Formula, Space group, Method, Net moment [μB/atom]
LuIr₃, "R3̄m, rhombohedral", DFT-PBE, 0.00
Na6LiSe3F, P63mc, DFT-r2SCAN, 0.00